## Mo2SnS6 (space group P-3m1, No. 164)
rev-vdW-DF2 results
ΔHf: -0.59 eV atom⁻¹

## SnHg2Zn2S5 (space group C2221, No. 20)
r²SCAN results
ΔHf: -0.45 eV atom⁻¹

## Fe7Cu (space group Fm-3m, No. 225)
OFR2 results
remark: doubtful: it includes the strain energy of another functional's geometry
ΔHf: 0.16 eV atom⁻¹

## W2Ru (space group I4/mmm, No. 139)
PET-OMAD-S (machine-learned potential) results
ΔHf: 0.23 eV atom⁻¹

## CaNiSi2 (space group Cmcm, No. 63)
TM results
ΔHf: -0.63 eV atom⁻¹

## Mg2SnS2Te (space group P3m1, No. 156)
SCAN results
remark: doubtful: it includes the strain energy of another functional's geometry
ΔHf: -0.98 eV atom⁻¹

## Hf2PdP (space group Cmcm, No. 63)
GGA-PBEsol results
ΔHf: -0.89 eV atom⁻¹

## SrPdS (space group I41md)
PET-OMat-S (machine-learned potential) results
ΔHf: -1.22 eV atom⁻¹

## Cs2CoSeSF (space group Cm)
r²SCAN results
ΔHf: -1.35 eV atom⁻¹

## BaMgAu (space group P-62m)
SevenNet-0 (machine-learned potential) results
remark: doubtful: it relaxed to a cell whose proportions differ from the given one's by over 8%
ΔHf: -0.54 eV atom⁻¹

## InGa5AsSb5 (space group P3m1, No. 156)
PET-OMat-S (machine-learned potential) results
ΔHf: -0.16 eV atom⁻¹

## Mg2Cu2PAs (space group P-6m2, No. 187)
HSE results
remark: doubtful: it includes the strain energy of another functional's geometry
ΔHf: -0.42 eV atom⁻¹